Calculations on Ge3 Se4 Sn1 in Cm with HSE06 (remark: doubtful: it includes the strain energy of another functional's geometry) yield a mixing energy relative to GeSe and SnSe in the I4/m structure of 5.360 meV atom⁻¹.
Calculations on Ge1 Se2 Sn1 in Cm with revTPSS (remark: doubtful: it includes the strain energy of another functional's geometry) yield a mixing energy relative to GeSe and SnSe in the I4/m structure of 6.056 meV atom⁻¹.